Calculations on an O atom (bonded to 3 In and 1 Ga; 3.47 Å from the defect) at interstitial H (charge +1; as a hydroxyl; nearest metals In at 2.5 Å, In at 2.7 Å, Ga at 2.7 Å, Ga at 2.9 Å and In at 3.1 Å) in a-InGaZnO4 with DFT-r2SCAN (remark: such values missed their lab check; a learned potential made the glass) yield a quadrupole coupling C_Q of ¹⁷O of -2.48 MHz and a field-gradient asymmetry η of 0.71.
With DFT-r2SCAN, we obtain for an O atom (bonded to 2 In and 1 Ga; 3.93 Å from the defect) at interstitial H (charge -1; as a hydroxyl; nearest metals Ga at 2.3 Å, In at 2.5 Å, In at 2.7 Å, In at 2.9 Å and Zn at 3.2 Å) in amorphous InGaZnO_x (In/Ga/Zn molar ratio 2/2/1) (remark: such values missed their lab check; a learned potential made the glass; metals trap two of the electrons, and in HSE06 such forms are almost never as stable as charge +1) a quadrupole coupling C_Q of ¹⁷O of 4.59 MHz and a field-gradient asymmetry η of 0.52.
With LAK on r²SCAN geometries, we obtain for an O atom (bonded to 3 In; 3.85 Å from the defect) at an O vacancy (charge 0; the missing O was bonded to 2 In and 1 Ga; nearest metals In at 1.6 Å, In at 1.8 Å, In at 2.7 Å, Ga at 2.8 Å and Ga at 3.4 Å) in amorphous InGaZnO_x (In/Ga/Zn molar ratio 2/1/1) (remark: such values missed their lab check; a learned potential made the glass) a quadrupole coupling C_Q of ¹⁷O of 3.26 MHz.